When Nb2O5 (phase not stated) is measured, the density is 4.6 g/cm³ (given as specific gravity) and the cohesive energy is 6.79 eV per atom. r2SCAN+rVV10 gives R-Nb₂O₅ [C2/m] a density ρ of 4.53 g/cm3, an energy above the lowest-energy combination of other phases of 29 meV/atom and a cohesion energy of 6.87 eV atom⁻¹.
r2SCAN0 gives KZn7Pd7VF48 [P1] a density ρ of 4.60 g/cm3.
r2SCAN+U predicts that Sr₈Ti₇O₂₀(O₂)₂ [Aea2] has a density ρ of 4.98 g/cm3 and an energy above the lowest-energy combination of other phases of 18 meV/atom.
r²SCAN predicts that Ti₈Ru₁₃Ge₇ [P4/nmm] has a density ρ of 9.38 g/cm3, an energy above the lowest-energy combination of other phases of 41 meV/atom, a cohesion energy of 5.96 eV atom⁻¹ and a Fermi-level density of states of 0.10 per eV per atom.
r²SCAN predicts that CoNiGe₂ [Pmn2₁] has a density ρ of 8.36 g/cm3, an energy above the lowest-energy combination of other phases of 6 meV/atom, a cohesion energy of 4.46 eV atom⁻¹ and a Fermi-level density of states of 0.25 per eV per atom.
r2SCAN+rVV10 gives Zr₂SiAs₃ [P4̄m2] a density ρ of 6.55 g/cm3, a cohesion energy of 5.26 eV atom⁻¹ and a Fermi-level density of states of 0.256 per eV per atom.
r²SCAN predicts that Li₂₀Al₄H₇F₂₅ [R3] has a density ρ of 2.28 g/cm3, an energy above the lowest-energy combination of other phases of 48 meV/atom and a cohesion energy of 4.20 eV atom⁻¹.
r2SCAN+rVV10 gives Bi₁₂Se₁₉ [P2₁/m] a density ρ of 7.25 g/cm3, an energy above the lowest-energy combination of other phases of 14 meV/atom, a cohesion energy of 3.05 eV atom⁻¹ and a Fermi-level density of states of 0.01 per eV per atom.